| compound | space group | system | theory | remark | isotropic ⁴³Ca hyperfine coupling a [MHz] | axial ⁴³Ca hyperfine coupling b (A∥ = a + 2b) [MHz] |
|---|---|---|---|---|---|---|
| monoclinic hafnia | No. 14 | pair made of Ca replacing Hf and N replacing O, charge +1, spin 1, on the O site with 3 Hf at a mean 2.08 Å, about C1 symmetry, nucleus: Ca with 6 O at 2.14 to 2.43 Å and 1 N at 2.37 Å, part of the defect, 2.37 Å from the atom with the most spin | PBEsol on HSE06 geometries | the isotropic part lacks core polarization | -0.26 | -0.89 |